Computed values

DFT (PBEsol) gives β-GaAlO$_3$ an average volume per atom of 10.1 A^3/atom.

DFT (r2SCAN) gives Ti$_2$WPtSi$_4$ [Pm, monoclinic] (under 4 GPa) an average volume per atom of 14.5 A^3/atom.

DFT-LDA gives ZrSe [P6$_3$/mmc, hexagonal] (remark: without LO-TO splitting) a maximum zone-center phonon frequency (no LO-TO splitting) of 236 cm^-1.

HSEsol gives SnO$_2$ [R32, rhombohedral] a calculated electronic band gap of 3.67 eV. Experiment gives SnO2 (rutile, P42/mnm) a band gap of 3.5 eV.

PBE0 predicts that ZnCl$_2$ [R$\bar{3}$m, rhombohedral] has a calculated smallest direct gap of 6.564 eV.

PET-MAD-S 1.6 (machine-learned potential) predicts that Ru$_3$Ga$_4$ [C2/m, monoclinic] has a lowest zone-centre optic mode frequency (negative when imaginary) of 60.09 cm^-1.

PET-OMat-S (machine-learned potential) gives ordered Sc$_{0.5}$Ga$_{0.5}$N [P4/mmm, tetragonal] (constrained to the ScInN$_2$ lattice) an arithmetic mean of the Voigt and Reuss shear moduli of 85.95 GPa, an E$_{VRH}$ of 202.7 GPa, a stiffness matrix element C11 of 280.1 GPa, a stiffness matrix element C12 of -37.69 GPa, a stiffness matrix element C13 of 80.11 GPa and a stiffness matrix element C33 of 143.8 GPa.

DFT (PBEsol) predicts that ordered Mg$_{0.75}$Zn$_{0.25}$O [Pm$\bar{3}$m, cubic] ((001) plane strained biaxially by +1.6%) has an average ε$_∞$ of 3.874.